Simulation summary

OH-terminated amorphous HfO2 (6.7 OH nm⁻²), bis(ethylcyclopentadienyl)ruthenium adsorbed on a full inhibitor layer of acetylacetone (enol) (bound by Hacac + OH* → C5H7O2* + H2O; 3.3 per nm²), surface cell area 1.19 nm², p = 10 Pa / transition-state theory on ωB97M-V//r²SCAN+rVV10 (remark: not checked against measurements; crowded by its periodic images; one patch of a glass that a learned potential made; with estimated vibrations) / log10 of the equilibrium fractional coverage of the molecular (non-dissociated) precursor state at 250 °C, ignoring its reactions: -6.1
N-bound MoOF3 fragment from the reaction of MoOF4 with surface N-H (byproduct HF) on amorphous Si3N4 having 4.3 NH2 and 4.3 NH per nm², H2 adsorbed, surface cell area 1.16 nm², p = 10 Pa / transition-state theory on HSE06-D3(BJ)//r²SCAN+rVV10 (remark: not checked against measurements; one patch of a glass that a learned potential made; the slab has a lower form) / log10 of the equilibrium fractional coverage of the molecular (non-dissociated) precursor state at 250 °C, ignoring its reactions: -7.6
OH-terminated amorphous TiO2 (4.1 OH nm⁻²), MoO2Br2 adsorbed, surface cell area 1.46 nm², p = 10 Pa / transition-state theory on ωB97M-V//r²SCAN+rVV10 (remark: not checked against measurements; one patch of a glass that a learned potential made) / log10 of the equilibrium fractional coverage of the molecular (non-dissociated) precursor state at 250 °C, ignoring its reactions: -2.2
OH-terminated amorphous Al2O3 (7.2 OH nm⁻²), trimethylgallium adsorbed on a full inhibitor layer of aniline (bound by aniline + OH* → C6H6N* + H2O; 4.5 per nm²), less one molecule per cell,, surface cell area 1.11 nm², p = 10 Pa / transition-state theory on HSE06-D3(BJ)//r²SCAN+rVV10 (remark: not checked against measurements; one patch of a glass that a learned potential made; the slab has a lower form; with estimated vibrations) / log10 of the equilibrium fractional coverage of the molecular (non-dissociated) precursor state at 250 °C, ignoring its reactions: -4.1
TiN (100), bare, bis(ethylbenzene)molybdenum adsorbed, surface cell area 1.16 nm², p = 10 Pa / transition-state theory on optB88-vdW//r²SCAN+rVV10 (remark: not checked against measurements; a structure isn't fully relaxed) / log10 of the equilibrium fractional coverage of the molecular (non-dissociated) precursor state at 250 °C, ignoring its reactions: -2.0
bare W(110), Mo(C6H6)2 adsorbed on a full inhibitor layer of acetic acid (bound by AcOH → C2H3O2* + ½ H2; 7.4 per nm²), 1.48 nm² cell, gas at 10 Pa / transition-state theory on r²SCAN+rVV10 (remark: not checked against measurements; a structure isn't fully relaxed; with estimated vibrations) / log10 of the equilibrium fractional coverage of the molecular (non-dissociated) precursor state at 250 °C, ignoring its reactions: -9.0
OH-terminated amorphous SiO2 (4.1 OH nm⁻²), bis(cyclopentadienyl)dimethylhafnium adsorbed on a full inhibitor layer of (dimethylamino)trimethylsilane (bound by SiMe3(NMe2) + H* → SiC3H9* + C2H7N; 2.8 per nm²), less one molecule per cell,, surface cell area 1.45 nm², p = 10 Pa / transition-state theory on HSE06-D3(BJ)//r²SCAN+rVV10 (remark: not checked against measurements; one patch of a glass that a learned potential made; the slab has a lower form; with estimated vibrations) / log10 of the equilibrium fractional coverage of the molecular (non-dissociated) precursor state at 250 °C, ignoring its reactions: -6.5
bare Ru(0001), MoO2Br2 adsorbed, 1.01 nm² cell, gas at 10 Pa / transition-state theory on r²SCAN+rVV10 (remark: the adsorbed molecule has a nearly broken bond) / log10 of the equilibrium fractional coverage of the molecular (non-dissociated) precursor state at 250 °C, ignoring its reactions: 0.0
amorphous Ta2O5 with 4.7 OH per nm², H2 adsorbed on a full inhibitor layer of butanethiol (bound by BuSH + OH* → C4H9S* + H2O; 3.1 per nm²), 1.27 nm² cell, gas at 10 Pa / transition-state theory on optB88-vdW//r²SCAN+rVV10 (remark: r2SCAN+rVV10 missed its lab check on layers' densities and losses; one patch of a glass that a learned potential made; the slab has a lower form) / log10 of the equilibrium fractional coverage of the molecular (non-dissociated) precursor state at 250 °C, ignoring its reactions: -8.5
Ru(0001) surface covered by disordered RuO2 with 3.8 OH/nm² (Ru native-oxide model), HfCl4 adsorbed on a full inhibitor layer of bis(dimethylamino)dimethylsilane (bound by SiMe2(NMe2)2 + H* → SiC4H12N* + C2H7N; 1.9 per nm²), less one molecule per cell,, surface cell area 1.57 nm², p = 10 Pa / transition-state theory on rev-vdW-DF2//r²SCAN+rVV10 (remark: not checked against measurements; its electronic state is in doubt; one patch of a glass that a learned potential made; with estimated vibrations) / log10 of the equilibrium fractional coverage of the molecular (non-dissociated) precursor state at 250 °C, ignoring its reactions: 0.0
clean molybdenum (110) surface, MoOF4 adsorbed on a full inhibitor layer of (dimethylamino)trimethylsilane (bound by SiMe3(NMe2) → SiC5H14N* + ½ H2; 2.0 per nm²), less one molecule per cell,, surface cell area 1.54 nm², p = 10 Pa / transition-state theory on r²SCAN+rVV10 (remark: not checked against measurements; with estimated vibrations) / log10 of the equilibrium fractional coverage of the molecular (non-dissociated) precursor state at 400 °C, ignoring its reactions: 0.0
wurtzite CoO(0001) with 5.7 bridging OH per nm² (a model of cobalt's native oxide), butanethiol adsorbed, 1.40 nm² cell, gas at 10 Pa / transition-state theory on HSE06-D3(BJ)//r²SCAN+rVV10 (remark: not checked against measurements; includes a rearrangement of the surface) / log10 of the equilibrium fractional coverage of the molecular (non-dissociated) precursor state at 250 °C, ignoring its reactions: -4.0
OH/H-terminated Si(100)-(2×1) (one of each per dimer, all OH on the same side of the dimer row), HfCl4 adsorbed, surface cell area 1.18 nm², p = 10 Pa / transition-state theory on r²SCAN+rVV10 (remark: not checked against measurements) / log10 of the equilibrium fractional coverage of the molecular (non-dissociated) precursor state at 250 °C, ignoring its reactions: -2.5
clean copper (111) surface, methoxo(methyl)bis(methylcyclopentadienyl)hafnium adsorbed, surface cell area 1.48 nm², p = 10 Pa / transition-state theory on r²SCAN+rVV10 / log10 of the equilibrium fractional coverage of the molecular (non-dissociated) precursor state at 250 °C, ignoring its reactions: -3.2
bare C54-TiSi2(001), tetrakis(dimethylamido)hafnium adsorbed on a full inhibitor layer of acetylacetone (enol) (bound by Hacac → C5H7O2* + H*; 2.6 per nm²), 1.57 nm² cell, gas at 10 Pa / transition-state theory on rev-vdW-DF2//r²SCAN+rVV10 (remark: not checked against measurements; the slab has a lower form; with estimated vibrations) / log10 of the equilibrium fractional coverage of the molecular (non-dissociated) precursor state at 250 °C, ignoring its reactions: -10.3